Task: estimate the detailed balance with unit sticking on rev-vdW-DF2 result for CpH adsorbed on Al-terminated Al3Ta(110) (remark: this method missed its lab check on binding energies).
Answer: lg(k_des/s⁻¹) at T = 200 °C 8.3, lg(k_des/s⁻¹) at T = 300 °C 9.8 and lg(k_des/s⁻¹) at T = 400 °C 10.9

Q: What does r2SCAN give for fluorine diffusing interstitially in ZrSiO4 (I41/amd, No. 141) (path: the lowest for long-range travel along one line, charge -1) (remark: not checked against measurements)?
A: The E_mig is 0.13 eV.

Task: estimate the PBE0-D3(BJ)//ωB97X-D3(BJ) result for VOCl3 + SiH2 → VO(SiH2Cl)Cl2 (insertion, gas phase) (remark: the same calculation in ωB97M-V missed its lab check on transition metals' reaction enthalpies; a species has a lower, rearranged form).
Answer: enthalpy of reaction at 298 K -228.2 kJ mol⁻¹

Q: What does PBE0-D3(BJ)/SMD//B3LYP-D4 give for the aqueous cleavage of the Ge-N bond of Ge(OH)3-NHGeH3 (a cluster model of germanium oxynitride) by HF2⁻ (plus 3 explicit H2O, etchant conc. 1 M, proceeding associatively) (remark: this method missed its lab check)?
A: The reactant-complex free energy at 25 °C, referenced to the free reactants is 10.7 kJ mol⁻¹, the ΔG‡(TS1) vs. separated reactants (Ge–F formation, 25 °C) is 27.4 kJ mol⁻¹, the ΔG(INT1, adduct) at 25 °C relative to separated reactants is -16.0 kJ mol⁻¹, the ΔG of TS2 vs. separated reactants (Ge–F formation, 25 °C) is 15.9 kJ mol⁻¹, the relative free energy at 25 °C of the adduct formed as the second intermediate, with the sum of the isolated reactants set to zero is -10.4 kJ mol⁻¹ and the Gibbs energy ΔG of the Ge–N bond-breaking transition state TS3 at 25 °C referenced to infinitely separated reactants is 22.9 kJ mol⁻¹.

Q: What does rev-vdW-DF2//r²SCAN+rVV10 give for the reaction Et2S2 → C2H5S* + C2H5S* (Et2S2 = diethyl disulfide) on clean ruthenium (0001) surface (simulation cell cross-section 1.01 nm²) (remark: not checked against measurements)?
A: The reaction energy from the separated reactants to the adsorbed products, with the surface annealed is -4.71 eV.

Task: estimate the LAK result for O on N's site in a stack of monoclinic ZrO2(010) between TiN(001) electrodes with 5.5 more O per nm² (site in the electrode's interface layer (interface 1), CN(Ti) = 5, 9.2×10¹³ cm⁻²) (remark: one site in one model).
Answer: Bader charge on O -1.38 e

Q: What does PBEsol on rescaled r²SCAN geometries give for the bound O–vacancy pair, with the vacancy on the Al site, in AlRh (Pm-3m, No. 221) (O coordinated by 4 Al and 1 Rh, one Rh displaced from its site onto the Al sublattice, vacancy formation energy included, O referenced to O2 gas and removed Al to elemental Al) (remark: not checked against measurements)?
A: The energy of solution ΔE_sol (ZPE not included) is 1.94 eV and the solution energy including r2SCAN zero-point energy is 1.95 eV.

Task: estimate the HSE06 result for an O vacancy holding two H in amorphous Ga-Zn oxide (Ga:Zn = 2:1) (remark: a learned potential made the glass; not checked against measurements).
Answer: reaction energy per H for filling the vacancy with H from H2(g), standard deviation over sites (q = 0 empty, q = 0 filled, EF at CBM) 0.13 eV and reaction energy per H for filling the vacancy with H from H2(g), standard deviation over sites (q = +2 empty, q = 0 filled, EF at CBM) 0.21 eV

Task: estimate the PBEsol on r²SCAN geometries result for Al_i in amorphous TaC (relaxation started from the biggest holes in the network, averaged over sites) (remark: the same calculation in r2SCAN missed its lab check; a learned potential made the glass; the glass settled further at some sites; other atoms move most in some hops; single hops understate the barrier to diffusion).
Answer: lowest single-hop migration barrier 1.79 eV and formation energy of the saddle-point configuration of the lowest-barrier hop, with μ_Al = E(bulk Al) 1.05 eV

Task: estimate the rev-vdW-DF2//r²SCAN+rVV10 result for hexafluorobutadiene adsorbed on amorphous InGaZnO4 with 6.9 OH per nm² (undissociated, 0.86 molecules/nm²) (remark: not checked against measurements; electrons probably enter the slab's conduction band, so it's sensitive to the cell and method; a lower structure may have been missed; one small patch, and a learned potential made the glass; the surface is metastable, as it has a lower form; a bond of the surface opens).
Answer: Ead (negative values indicate attraction to the surface) -2.10 eV

Q: What does HSE06-D3(BJ)//r²SCAN+rVV10 give for the reaction iPrOH → OiPr* + H* (by O-H scission; iPrOH = isopropanol) on amorphous Al2O3 with 7.2 OH per 100 Å² of surface (simulation cell cross-section 1.11 nm²) (remark: r2SCAN+rVV10 missed its lab check on barriers; one patch of a glass that a learned potential made; the slab has a lower form)?
A: The ETS − EIS, with the adsorbed state as initial state (IS) is 0.57 eV and the ETS relative to the separated reactants is -0.61 eV.

Q: What does CCSD(T)//ωB97X-D3(BJ) give for the gas-phase dissociative ionization e⁻ + BH3(OMe2) → BH2(OMe2)⁺ + H + 2 e⁻ (remark: not checked against measurements)?
A: The thermochemical reaction threshold ΔE(0 K) is 9.32 eV.

Q: What does CCSD(T)//PBE0-D3(BJ) give for the gas-phase reaction SnH3(NH2) → SnH2 + NH3 (remark: not checked against measurements)?
A: The reaction enthalpy at 298 K is 62.6 kJ mol⁻¹.

Q: What does rev-vdW-DF2 give for SiBr4 adsorbed on Si-terminated TiSi(210) (axes b < c < a) (remark: this method missed its lab check)?
A: The adsorption energy, with more negative values meaning stronger binding is -0.78 eV and the formation energy (gas-phase references: HBr, SiH4, H2) is -3.78 eV.

Q: What does rev-vdW-DF2 give for Ti on B's site in free-standing monolayer h-BN (remark: such values missed their lab check)?
A: The (0/+) thermodynamic transition level above the valence band edge is 1.07 eV and the Fermi-level position of the +1/0 charge-state transition, with the vacuum level as zero is -4.90 eV.

Q: What does r²SCAN ΔSCF on r²SCAN+rVV10 geometries give for a Cl atom (in ClMoO2; bonded to Mo, and to Pd of the surface) of the adsorbed product of the step MoO2Cl2 → MoO2Cl* + Cl* on bare Pd(111) (coverage 0.95 per nm²) (remark: its lab check passed, but had no case like this; the product may have lower forms)?
A: The binding energy Eb of the chlorine 2p3/2 level with respect to the Fermi energy after calibration to one experimental line is 198.43 eV.